| Formula | Space group | Case | Method | Remark | Result |
|---|---|---|---|---|---|
| PdNb2S4Se2 | C2/m | Al substituting for Pd, 1 in 5 | rVV10 | - | substitution energy E_sub -0.57 eV |
| PbSnSe2 | P-1, triclinic | arsenic-on-selenium substitution (next to 2 Pb and 4 Sn), site fraction 1/12 | r2SCAN | doubtful: it includes the strain energy of another functional's geometry | substitution energy E_sub 0.98 eV |
| CaInN | P4/nmm, tetragonal | - | PET-OMat-S (machine-learned potential) | - | lowest zone-center optical phonon frequency (negative if imaginary) 104.4 cm-1 |
| HfZrTaSi6 | P2, monoclinic | lead-on-tantalum substitution, site fraction 1/4 | TM | - | electronic density of states near the Fermi level (within about 0.4 eV) 0.320 states/eV per atom |
| Ni6In2N | Fm-3m, cubic | (111) slab, 13.0 Å thick | HSE06 | - | electronic density of states near the Fermi level (within about 0.2 eV) 0.384 states/eV per atom |
| PdNiAuIn2 | P3m1, trigonal | - | HISS | - | electronic density of states near the Fermi level (within about 0.2 eV) 0.312 states/eV per atom |
| Nb5Ir4Pd | P4/mmm, tetragonal | - | SOGGA | doubtful: it includes the strain energy of another functional's geometry | formation enthalpy -0.49 eV per atom |
| CaFeC | P4/nmm | (101) surface, 12.6 Å film | HSE12s | - | electronic density of states near the Fermi level (within about 0.2 eV) 0.285 states/eV per atom |
| MoNi2Si2 | P4/mbm, tetragonal | arsenic-on-silicon substitution, site fraction 1/12 | PBEsol | - | substitution energy E_sub 1.35 eV |
| Al5P4As | Cm, monoclinic | - | PBEsol | - | formation enthalpy -0.55 eV per atom |
| FrLiAg2S2 | C2/m, monoclinic | - | HSE06 | - | formation enthalpy -0.73 eV per atom |
| ScZr4Se8 | R-3m | neutral Zr vacancy (site 1 of 2), 26-atom cell | PBEsol | - | electronic density of states near the Fermi level (within about 0.4 eV) 0.228 states/eV per atom |